First-principles data

1. Ca2IrSi (R3m), neutral Si vacancy, 28-atom cell, from the pure elements: r²SCAN formation energy 2.40 eV
2. InGa3Al4Se8 (P3m1), neutral Ga-on-Se antisite (site 5 of 8), 48-atom cell, from the pure elements: r2SCAN+D3(BJ) formation energy 3.23 eV